Calculated properties

LDA run on BaSb2AlGaO7 (R3, #146) (remark: doubtful: it includes the strain energy of another functional's geometry) finished: enthalpy of mixing ΔH_mix from the R32 end members BaSb2Al2O7 and BaSb2Ga2O7 = 0.294 meV/atom